Computed values

[r2SCAN meta-GGA] FeCo4Ni(11-20) (P3m1), 3.7 Å film (remark: doubtful: the cells may differ in a second way, such as a distortion that only some of them made, so their differences needn't come from the stated change): D(E) averaged from about 0.2 eV below to about 0.2 eV above EF = 0.784 states/eV per atom, DOS spin polarization near EF = -71.61 %
[r2SCAN meta-GGA] CuSn2S4 (Fd-3m): D(E) averaged from about 0.4 eV below to about 0.4 eV above EF = 0.380 states/eV per atom